rhombohedral Ba3Er4O9 in No. 155
functional: r2SCANh
electronic permittivity: 3.74
lowest optical vibration at Γ: 20 cm⁻¹
highest vibration at Γ, with the longitudinal shift: 695 cm⁻¹

monoclinic Zn2Si2As3P in No. 5
functional: HSEsol
static permittivity: 11.5

Cs2PdAs2 in Cmcm
functional: r²SCAN
lattice thermal conductivity in its best direction at 300 K by the Boltzmann equation in r2SCAN: 0.85 W/(m K)

tetragonal Sc4Al2O in No. 139
functional: r²SCAN
shear modulus: 38 GPa
Young's modulus: 99 GPa

Ag2HgGeS4 in Pc
functional: r2SCAN+rVV10
density: 5.63 g/cm³
energy above competing phases: -6 meV/atom
cohesive energy: 3.22 eV/atom
experiment: Ag2HgGeS4 (orthorhombic): density = 5.629 g/cm³ (X-ray density)

Sc2InAl in P4/mmm
functional: r²SCAN
density: 4.62 g/cm³
energy above competing phases: 9 meV/atom
cohesive energy: 4.02 eV/atom
states at Fermi level: 0.54 per eV per atom

rhombohedral Cd2In2O5 in No. 160
functional: HSE
theoretical band gap: 1.60 eV

rhombohedral UHfZr2C4 in No. 160
functional: r²SCAN
theoretical band gap: 0.00 eV

tetragonal ZnSb2O6 in No. 136, temperature: 300, mass of: Zn, mass: 24.3
functional: Boltzmann equation in r2SCAN, with Zn's mass set to 24.3
share of the lattice thermal conductivity that is tunnelling between modes at 300 K by the Boltzmann equation in r2SCAN, with one element's mass changed: 1.64 %
share of the heat-carrying phonons' scattering that is by four-phonon collisions at 300 K by the Boltzmann equation in r2SCAN, with one element's mass changed: 3.8 %
free path beyond which half of the heat is carried at 300 K by the Boltzmann equation in r2SCAN, with one element's mass changed: 78.2 nm
lattice thermal conductivity along a at 300 K by the Boltzmann equation in r2SCAN, with one element's mass changed: 18.57 W/(m K)
lattice thermal conductivity along b at 300 K by the Boltzmann equation in r2SCAN, with one element's mass changed: 18.57 W/(m K)
lattice thermal conductivity along c at 300 K by the Boltzmann equation in r2SCAN, with one element's mass changed: 22.35 W/(m K)

MgCN2 in R-3m
functional: r2SCAN+rVV10
remark: without LO-TO splitting
top optical phonon: 2148 cm⁻¹

orthorhombic HgGa4As4Se(110) surface in No. 44
functional: r2SCAN+rVV10
surface energy: 0.89 J/m²

tetragonal Zn2SnGeP4 in No. 82
functional: AMSET without the carriers' screening of phonons (r2SCAN's bands fitted to HSE06's, with spin-orbit coupling)
Seebeck coefficient with 10¹⁹ electrons per cm³ at 600 K by AMSET: -400 μV/K
rate at which polar phonons scatter electrons in the pure crystal at 600 K: 28.2 per ps

rhombohedral CuCrSe2 in No. 160, double counting: following, kelvin: 600
functional: r2SCAN+DMFT at 600 K, paramagnetic
paramagnet's largest lasting local moment along one axis by DMFT: 3.17 μB

orthorhombic Pd7Se4 in No. 18
functional: phonons alone in r2SCAN, at 300 K
mean free path of electrons at 300 K in r2SCAN: 3.3 nm

tetragonal Ga2GeSe in No. 122, gap: own, wavelength: 2000, height: 310
functional: r2SCAN with the gap of HSE06, with independent particles
highest principal refractive index at 2000 nm: 3.49

cubic PdSbAs in No. 198
functional: r2SCAN+rVV10
volume: 20.4 Å³ per atom

orthorhombic Nb2NiSi2 in No. 71
functional: r²SCAN
rise of the highest Raman-active line for 1% of linear compression: 26.5 cm⁻¹

cubic TiTa3N4 in No. 221
functional: r2SCAN, from the Fermi surface
mean plasma frequency: 10.20 eV

NaZr3Te6 in P-3m1
functional: r²SCAN
bulk modulus: 25 GPa

orthorhombic Zn2GaO2N(110) surface in No. 36
functional: r²SCAN
surface energy: 1.43 J/m²

rhombohedral Sr2Rh3Ga in No. 166, wavelength: 1000, thickness: 10
functional: r2SCAN, from the optical spectrum
plasma energy of the free electrons: 3.87 eV

orthorhombic Rb3InBi2 in No. 72
functional: r²SCAN
theoretical least direct gap: 0.43 eV

CdZnSe2 in P-4m2
functional: a model fitted to full electron-phonon transport (PBEsol, on bands fitted to HSE06's)
best power factor with electrons, as a mean over directions, by a model fitted to full matrix elements: 5.6 μW/(cm K²)

Ca3Pt3Al in Cmcm
functional: r²SCAN
density: 7.93 g/cm³
energy above competing phases: 23 meV/atom
cohesive energy: 4.87 eV/atom
states at Fermi level: 0.39 per eV per atom